Computed values

HSE06 gives KFr$_{3}$Br$_{3}$Cl (space group Amm2, No. 38) an E$_{form}$ of -1.90 eV atom⁻¹.
HSE06 predicts that Bi substituting for Cu in chalcopyrite CuGaTe2 (space group I-42d) (1 in 8) (remark: doubtful: it includes the strain energy of another functional's geometry) has a ΔE$_{sub}$ of 3.62 eV.
MACE-MPA-0 (machine-learned potential) predicts that the (100) face of FeNb$_{5}$ (space group Cmmm, No. 65) (film thickness 9.1 Å) has a surface formation energy of 1.98 J/m^2.
LDA gives a neutral Hf-on-Zr antisite in Y2HfZrN4 (space group P2/m) (64-atom cell) (remark: doubtful) a near-Fermi-level density of states (DOS, window half-width ≈ 0.4 eV) of 0.264 states/eV per atom.
PBEsol gives the (110) face of MoHfN (space group P4/nmm, No. 129) (film thickness 9.0 Å) a near-Fermi-level density of states (DOS, window half-width ≈ 0.2 eV) of 0.390 states/eV per atom.
r2SCAN predicts that P substituting for Se (site 1 of 2) in Pb8S5Se3 (space group P2/m) (1 in 6) (remark: doubtful) has a ΔE$_{sub}$ of 1.95 eV.
HSEsol predicts that substitutional silver on the iridium site (site 2 of 3) in NiIr$_{4}$La$_{2}$Ge$_{3}$ (space group P$\bar{4}$m2, No. 115) (site fraction 1/12) has a near-Fermi-level density of states (DOS, window half-width ≈ 0.4 eV) of 0.485 states/eV per atom.
HSE06+D3(BJ) gives a neutral Se vacancy (site 1 of 4) in InGa3Se4 (space group Pmm2) (32-atom cell) a calculated largest E$_{g}$ near the Fermi energy of 1.034 eV and a calculated energy gap between occupied and unoccupied states of 1.034 eV.
HSE06 predicts that Ru substituting for Ge in Ti5Ge3 (space group P63/mcm) (1 in 12) has a near-Fermi-level density of states (DOS, window half-width ≈ 0.4 eV) of 0.501 states/eV per atom.
r2SCAN gives the (110) surface plane of cubic Ba2LuWO6 (space group Fm-3m) (8.8 Å film) a near-Fermi-level density of states (DOS, window half-width ≈ 0.2 eV) of 0.389 states/eV per atom.
rVV10 predicts that a neutral selenium vacancy (site 1 of 2) in Sn$_{5}$Se$_{4}$ (space group P2$_{1}$/c, No. 14) (36-atom simulation cell, Sn-rich chemical potentials) (remark: doubtful: it includes the strain energy of another functional's geometry) has a formation energy of 0.35 eV.
PBEsol predicts that substitutional aluminum on the tin site (next to 11 Ag and 1 Sn) in Sn$_{3}$Ag$_{8}$ (space group C2/m, No. 12) (site fraction 1/9) has a near-Fermi-level density of states (DOS, window half-width ≈ 0.4 eV) of 0.296 states/eV per atom.
r2SCAN gives BiSn$_{4}$Te$_{5}$ (space group I4/m, No. 87) a lattice parameter a of 10.09 Å and a lattice constant c of 6.401 Å.
HSE06 predicts that the (100) face of SnHf$_{8}$ (space group I4/mmm, No. 139) (film thickness 9.5 Å) (remark: doubtful) has a near-Fermi-level density of states (DOS, window half-width ≈ 0.2 eV) of 0.779 states/eV per atom.
HSE06 gives the (010) surface of CdGe2O5 (space group P-1) (9.9 Å film) an electron affinity χ of 4.50 eV.
optB88-vdW predicts that Fe$_{4}$TaHf$_{3}$ (space group P4/mmm, No. 123) has a near-Fermi-level density of states (DOS, window half-width ≈ 0.4 eV) of 0.685 states/eV per atom, a spin polarization around the Fermi energy of 37.44 % and a maximum atom-resolved spin moment of 0.656 Bohr magnetons.
LDA gives Ag$_{4}$SbSe$_{4}$ (space group C2/m, No. 12) (remark: doubtful: it includes the strain energy of another functional's geometry) an E$_{form}$ of 0.00 eV atom⁻¹.
PBEsol predicts that SnPb$_{5}$S$_{4}$Se$_{2}$ (space group P$\bar{3}$m1, No. 164) has an E$_{form}$ of -0.53 eV atom⁻¹.
PBEsol predicts that a neutral In-on-Rh antisite in Rh2NiInB (space group P4/mmm) (30-atom cell) has a near-Fermi-level density of states (DOS, window half-width ≈ 0.4 eV) of 0.432 states/eV per atom.
N12-SX gives the (100) surface of CsLiCdTe2 (space group I-4m2) (9.2 Å film) a calculated direct band gap of 2.629 eV.
r2SCAN predicts that Ta substituting for W (site 1 of 2) in Mg3WO6 (space group R-3) (1 in 4) has a lattice parameter a of 8.632 Å, a lattice constant c of 10.24 Å, a mean distance between the dopant and its 6 nearest neighbours of 1.976 Å and a lattice volume change on a per-atom basis of 1.119 %.
N12 predicts that Al$_{3}$Ir$_{2}$Ca$_{2}$ (space group C2/m, No. 12) (remark: doubtful: it includes the strain energy of another functional's geometry) has an E$_{form}$ of -0.61 eV atom⁻¹.
rVV10 predicts that a sheet of Hf3Ti2S5Se5 (space group Cm) (2 layers) has a cleavage energy of 0.39 J/m^2.
PET-OMat-S (machine-learned potential) gives the (110) surface of YScCu2 (space group P4/mmm) (4.7 Å film) a surface formation energy of 0.94 J/m^2.
r2SCAN gives a neutral V-on-Mn antisite in a sheet of VMn3Te8 (36-atom cell) a thickness between the outermost atoms of 3.366 Å, a mean radial shift ⟨Δr⟩ of the defect's first neighbours (negative if inward) of 0.044 Å and a maximum atomic displacement in the host lattice of 0.221 Å.
PBEsol predicts that Y$_{4}$CTe$_{2}$ (space group C2/m, No. 12) has a mean atomic volume of 24.0 Å³ per atom.
vdW-DF2 predicts that GaZr$_{3}$Hf$_{3}$Sb$_{2}$ (space group P$\bar{6}$2m, No. 189) has a near-Fermi-level density of states (DOS, window half-width ≈ 0.4 eV) of 0.487 states/eV per atom.
PBEsol gives AlSc$_{4}$YN$_{6}$ (space group Pmmm, No. 47) a calculated energy gap between occupied and unoccupied states of 0.044 eV.
HSE06 gives the (010) face of InBi$_{2}$S$_{4}$Cl (space group C2/m, No. 12) (film thickness 3.9 Å) an ionization potential of 7.09 eV.
PET-OMAD-S (machine-learned potential) predicts that PdPtZrMg (space group F$\bar{4}$3m, No. 216) has a lowest optical phonon frequency at Γ (imaginary shown as negative) of 80.65 1/cm.
PBEsol predicts that a neutral zinc vacancy in ZnRu$_{5}$Nb$_{4}$ (space group P4/mmm, No. 123) (40 atoms/cell) has a near-Fermi-level density of states (DOS, window half-width ≈ 0.4 eV) of 0.951 states/eV per atom.
PBEsol gives Sc$_{2}$Al$_{2}$Na$_{4}$Te$_{5}$Se$_{3}$ (space group Cm, No. 8) a mean atomic volume of 25.5 Å³ per atom.